Calculated properties

Compound; Symmetry; Case; Functional; Density of states within about 0.4 eV of the Fermi energy [states/eV per atom]
1T-platinum diselenide; -; rhodium at the platinum position, 1 in 9; HSE06+D3(BJ); 0.109
Sc4RhPd2In; R-3m, #166; lithium at the palladium position, 1 in 8; HISS; 0.425